Computed values

PBEsol predicts that tetragonal CuGdOSe (P4/nmm, tetragonal) (+2.25% axial strain along [100] at fixed cross-section) has a theoretical band gap of 0.94 eV.
r²SCAN gives monoclinic VCuO3 (Cm, monoclinic) a theoretical band gap of 1.01 eV.